Calculated properties

Q: What does r2SCAN give for LuCuW2O8 (space group P2/c)?
A: The mean electron mass is 3.20 electron masses.

Task: estimate the r²SCAN+rVV10 result for Rb2MgPo2 (space group Ibam, no. 72).
Answer: mean electron mass 0.20 electron masses

Task: estimate the r²SCAN+rVV10 result for Ag2PbHgBr6 (space group R3).
Answer: mean electron mass 1.30 electron masses

Task: estimate the r²SCAN+rVV10 result for AgCuZnSiTe4 (space group I-4).
Answer: mean electron mass 0.18 electron masses